At the HSE06-D3(BJ)//r²SCAN+rVV10 with a CCSD(T) cluster correction level, the etch step H2O2(g) → H2O (near the surface, with no covalent bond to it) + O (on its neighbour Si and the site's own Si), with the surface's Si-Si (the named bond) parted (the first reaction of H2O2 near the Si-Si back bond of (*Si)3SiH) on Si(111) covered by 1 ML H (one per top Si atom) (simulation cell with a 1.15 nm² cross-section parallel to the surface) (remark: not checked against measurements) shows an adsorption energy before reaction (negative if bound) of -0.18 eV and a reaction energy (from the separated reactants to the product) of -4.67 eV.

At the rev-vdW-DF2//r²SCAN+rVV10 level, the etch step (*O)2(*S)SiF + HCl(g) → (*O)2SiClF + *SH (HCl breaking the Si-S back bond; S in place of one of the site's O neighbours) on α-cristobalite SiO2(101) with 4.9 single silanols per nm² (1.63 nm² cell) (remark: not checked against measurements) shows an adsorption energy before reaction (negative if bound) of -0.29 eV and a reaction energy (from the separated reactants to the product) of 0.73 eV.